Computed values

penetration of atomic nitrogen into the silicon-terminated (10$\bar{1}$2) surface of NbSi$_2$, θ_N = 1.0 atoms/nm², lowest surface minimum → lowest subsurface minimum ≤ 2.15 Å deep; rev-vdW-DF2 + harmonic transition-state theory (remark: not checked against measurements); log₁₀[k(200 °C)/s⁻¹]: -6.8; log₁₀[k(300 °C)/s⁻¹]: -3.4; log₁₀[k(400 °C)/s⁻¹]: -0.9
amorphous indium-gallium oxide (2:1 In:Ga), O atom (bonded to 2 In and 1 Ga; 2.66 Å from the defect) at interstitial H (charge -1; as H on metal; nearest metals In at 1.9 Å, In at 1.9 Å, Ga at 2.6 Å, In at 3.2 Å and Ga at 3.3 Å); DFT (r2SCAN) (remark: not checked against measurements; a learned potential made the glass; usually not the lowest form at this charge; includes a lasting rearrangement of the glass; without the cell's charged background, about 0.2 eV higher per unit of positive charge; with the core hole its sign may differ); ΔE$_B$(O 1s, initial state) with respect to the pristine-film O average: -0.47 eV; O 1s BE shift (initial state only, same atom, defective minus pristine): 0.31 eV
TaN (P-6m2), Pt on N's site, rich limits set by the pure elements or spontaneous vacancies, ignoring other compounds; PBEsol on r2SCAN geometries (remark: not checked against measurements); dissolution energy of Pt from bulk Pt (Ta-rich): 7.54 eV; dissolution energy of Pt from bulk Pt (N-rich): 10.20 eV
amorphous phase of In-Ga-Zn-O with 2:3:1 cation stoichiometry, Ga atom (bonded to 4 O; 3.06 Å from the defect) at interstitial H (charge -1; as H on metal; nearest metals Ga at 1.7 Å, Zn at 1.8 Å, Ga at 2.7 Å, Ga at 3.1 Å and In at 3.2 Å); DFT (r2SCAN) (remark: such values missed their lab check; a learned potential made the glass; usually not the lowest form at this charge); C_Q(⁷¹Ga): 24.4 MHz; electric-field-gradient (EFG) asymmetry η: 0.35
beta-Ga2O3 (C2/m), Li on Ga's site next to N on O's site, charge +3, at a 4-fold site of Ga and a 3-fold site of O, C1 symmetry; RPBE at r2SCAN's lattice; average distance between the defect N atom and 2 neighboring O atoms: 1.260 Å; smallest bond length r(Li–O) at the defect centre: 1.744 Å
reaction Ti(N(CH3)2)2Cl2* → Ti(N(CH3)2)2Cl* + Cl* on Si/Ti-terminated C54-TiSi2(131) (axes a < b < c); rev-vdW-DF2 (remark: this method puts whole depositions too far uphill); ΔE of reaction with adsorbates at infinite separation: -0.90 eV
cubic BAs (F-43m), interstitial Zr, in the lowest form on its migration path; DFT (PBEsol) (remark: not checked against measurements); relaxation volume ΔV$_{rel}$ of the 0 charge state: 27.6 Å^3
amorphous indium-zinc oxide (1:5 In:Zn), In atom (bonded to 5 O at 2.13 to 2.18 Å), quenched sample no. 4, free of defects; HSE06 on r2SCAN geometries (remark: such values missed their lab check, which had only other elements; a learned potential made the glass); quadrupole coupling constant C_Q of ¹¹⁵In: 166 MHz
zirconium(IV) carbide (Fm$\bar{3}$m, #225), Si diffusion via vacancies, Zr-substitutional, in a pair with V_Zr, rich limits at Δμ$_i$ = 0 or zero vacancy formation energy, whichever is reached first, without other compounds; PBEsol on r2SCAN geometries (remark: the same calculation in r2SCAN missed its lab check; a lower path may be missing; diffusion in real samples may be far faster); diffusion activation energy at the equilibrium vacancy concentration under Zr-rich conditions: 9.31 eV; diffusion activation energy at the equilibrium vacancy concentration under C-rich conditions: 8.34 eV
ZB gallium monoarsenide, N substituting for As complexed with Si substituting for Ga, charge 0, spin 1/2, about Cs symmetry, nucleus: Si with 1 N at 1.83 Å and 3 As at 2.45 to 2.46 Å, part of the defect and with the most spin; DD-PBE0 on HSE06 geometries (remark: this charge is never the stable one; probably depends on the cell's size); N↑ − N↓ in the atom's Voronoi cell: 0.086 electrons
cubic yttrium(III) oxide (Ia$\bar{3}$, #206), Ge substituting for Y complexed with a vacancy on the O sublattice, +1 charge state, on the yttrium site with 6 oxygen neighbors between 2.25 and 2.33 Å; DFT (r2SCAN) (remark: such values missed their lab check); initial-state O 1s core-level binding energy shift relative to the pristine crystal for an atom 3.8 Å from the defect center: 0.25 eV; initial-state O 1s core-level binding energy shift relative to the pristine crystal for an atom 4.5 Å from the defect center: 0.24 eV; initial-state O 1s core-level binding energy shift relative to the pristine crystal for an atom 4.6 Å from the defect center: 0.31 eV; initial-state O 1s core-level binding energy shift relative to the pristine crystal for an atom 5.2 Å from the defect center: 0.52 eV
amorphous phase of In-Ga-Zn-O with 10:1:1 cation stoichiometry, Ga atom (bonded to 4 O at 1.82 to 1.89 Å), quenched sample no. 5, free of defects; DFT (r2SCAN) (remark: such values missed their lab check; a learned potential made the glass); C_Q(⁷¹Ga): -18.3 MHz; electric-field-gradient (EFG) asymmetry η: 0.55